gaseous MoSF, name: fluorosulfidomolybdenum | binary-encounter-Bethe (BEB) theory on G0W0 levels//ωB97X-D3(BJ) (remark: not checked against measurements) | electron-impact ionization rate constant (Maxwellian EEDF, Te = 2 eV): 4.3e-16 m³/s | electron-impact ionization rate constant (Maxwellian EEDF, Te = 3 eV): 3.1e-15 m³/s | electron-impact ionization rate constant (Maxwellian EEDF, Te = 5 eV): 1.8e-14 m³/s | electron-impact ionization rate constant (Maxwellian EEDF, Te = 10 eV): 8.1e-14 m³/s